First-principles data

Calculations on C9H11FN2O5 (space group P2_1, monoclinic) with r2SCAN+rVV10 yield a mean Bader charge (C) of 0.75 e, a mean Bader charge (H) of 0.23 e, a mean Bader charge (O) of -1.20 e, a mean Bader charge (N) of -1.30 e and a mean Bader charge (F) of -0.68 e.